Crystal, Theory, Remark, Thermodynamic threshold energy at 0 K [eV]
gas-phase dissociative ionization e⁻ + SiHEt → SiEt + H⁺ + 2 e⁻, PBE0-D3(BJ)//ωB97X-D3(BJ), not checked against measurements, 16.72
gas-phase dissociative ionization e⁻ + BMeCl2 → BMeCl⁺ + Cl + 2 e⁻, PBE0-D3(BJ)//ωB97X-D3(BJ), not checked against measurements, 11.90